Calculated properties

Q: What does DFT-r2SCAN give for CdHfF6 (P4/mmm)?
A: The absorption edge at α = 10 μm⁻¹ is 6.417 eV, the refractive index at a wavelength of 193 nm is 1.631 and the k at 193 nm is 0.152.